Calculated properties

r²SCAN run on Ti4In2BN (space group P-3m1) finished: B quadrupolar coupling magnitude = 0.124 MHz, max. NQR freq. (B) = 0.062 MHz, Vzz(N) = -0.44 ×10²¹ V/m², asymmetry parameter η of the N EFG tensor = 0.00, N quadrupolar coupling magnitude = 0.217 MHz, max. NQR freq. (N) = 0.163 MHz
r2SCAN+rVV10 run on C2H5N3NaO4PS (space group P-1) finished: electron occupation of the 2p subshell per nitrogen atom = 3.9, centre of gravity of the occupied N 2p states with respect to the top of the valence band = -5.70 eV, electron occupation of the 1s subshell per hydrogen atom = 0.4, centre of gravity of the occupied H 1s states with respect to the top of the valence band = -7.86 eV, electron occupation of the 3p subshell per sulfur atom = 4.6, centre of gravity of the occupied S 3p states with respect to the top of the valence band = -0.95 eV
r²SCAN run on Y3Ru3Zn (space group Cmcm) finished: minimum Ru–Ru interatomic distance = 2.43 angstrom, minimum Ru–Zn interatomic distance = 2.60 angstrom, minimum Y–Ru interatomic distance = 2.89 angstrom
r²SCAN run on Ni4Ge3Si (space group P21/m) finished: R(450 nm) = 48 %, R(550 nm) = 54 %, R(633 nm) = 56 %, R(650 nm) = 55 %
r2SCAN+rVV10 run on RhPoAt (space group C2/m) finished: average volume per atom = 29.8 Å³ per atom
r2SCAN+rVV10 run on KZnSnTe3 (space group P21/m) finished: minimum Zn–Te interatomic distance = 2.65 angstrom, minimum Sn–Te interatomic distance = 2.93 angstrom, minimum K–Te interatomic distance = 3.56 angstrom
r²SCAN run on Ca5Rh2Au (space group I4/mcm) finished: Fermi-level density of states g(EF) in the presence of SOC = 0.57 per eV per atom
r²SCAN run on Sc4BSe3 (space group Cmmm) finished: R(450 nm) = 29 %, R(550 nm) = 29 %, R(633 nm) = 34 %, R(650 nm) = 35 %
r²SCAN run on YSc2HfAs4 (space group P2/m) finished: CIELAB lightness L* = 69, CIE a* = -2, b* value = -2, metric chroma C*ab = 3
r2SCAN+rVV10 run on Ba4InP4 (space group P42/nmc) finished: unscreened free-carrier plasma energy ħω_p = 1.63 eV, minimum principal-axis bare plasma energy ħω_p,min = 1.55 eV, lowest plasmon frequency = 10.27 eV, absorptance averaged over the solar spectrum in the opaque limit = 75 %, visible light transmission (VLT) through a 10 nm film = 63 %, width of the photon-energy range with hyperbolic dispersion = 0.00 eV
r²SCAN run on Ta4V2Si5 (space group Ibam) finished: electron occupation of the 5d subshell per tantalum atom = 4.3, band center ε_5d − EF of occupied Ta states = -3.08 eV, electron occupation of the 3d subshell per vanadium atom = 4.1, band center ε_3d − EF of occupied V states = -2.28 eV, electron occupation of the 3p subshell per silicon atom = 2.9, band center ε_3p − EF of occupied Si states = -4.35 eV
r2SCAN+rVV10 run on Ba2Pt4BiSb3 (space group P-4m2) finished: minimum Pt–Sb interatomic distance = 2.67 angstrom, minimum Pt–Bi interatomic distance = 2.76 angstrom, minimum Ba–Pt interatomic distance = 3.52 angstrom